Simulation summary

* tetragonal NiMnTeO6 (P-421m): r²SCAN+U current spin polarization P (maximized over direction) 0.0 %, max. AM spin splitting 0.00 eV, average altermagnetic (AM) splitting of opposite-spin bands 0.000 eV, E(lowest non-altermagnetic order) − E(lowest altermagnetic order) -5.3 meV per magnetic atom